Calculated properties

Q: What does DFT (PBEsol) give for Co2Pt2NiRh2 [Pm]?
A: The magnetic moment is 0.7 μB/atom.

Task: estimate the DFT (r2SCAN) result for monoclinic Co3AgCu3 [No. 8].
Answer: magnetic moment 0.8 μB/atom

Task: estimate the PBEsol+SOC result for the (110) surface of MoFe2Al [Fm-3m] (10.2 Å film) (remark: not the ground state).
Answer: magnetic moment 0.1 μB/atom

Task: estimate the DFT (PBEsol) result for tetragonal CeTeCl [No. 129].
Answer: magnetic moment 0.3 μB/atom

Task: estimate the DFT (PBEsol) result for a (100) slab of monoclinic Y2Cr2CSi2 [No. 12] (4.3 Å film).
Answer: magnetic moment 0.8 μB/atom

Q: What does DFT (PBEsol) give for a (010) slab of orthorhombic BaMo2F8 [No. 71] (4.2 Å film) (remark: not the ground state)?
A: The magnetic moment is 0.5 μB/atom.

Q: What does BEEF-vdW give for orthorhombic RhCo6Pd [No. 38]?
A: The magnetic moment is 1.4 μB/atom.

Task: estimate the DFT (PBEsol) result for a (001) slab of triclinic MnIr2Ni6 [No. 2] (16.2 Å film) (remark: not the ground state).
Answer: magnetic moment 0.4 μB/atom

Task: estimate the TASK result for orthorhombic Ta3Ti3WCo5 [No. 44].
Answer: magnetic moment 0.5 μB/atom

Q: What does hybrid DFT (HSE06) give for monoclinic Ni6MnFe5 [No. 8]?
A: The magnetic moment is 1.9 μB/atom.

Q: What does DFT (r2SCAN) give for a (0001) slab of hexagonal CrRh3 [No. 194] (6.3 Å film) (remark: doubtful)?
A: The magnetic moment is 0.2 μB/atom.

Q: What does DFT (r2SCAN) give for a (100) slab of tetragonal MnAuAg [No. 107] (8.3 Å film)?
A: The magnetic moment is 1.5 μB/atom.